PBEsol gives Si: the Si(001) surface with 1 C, 2 Si and 2 H added, structure a0c83e an energy from the start of -3.03 eV.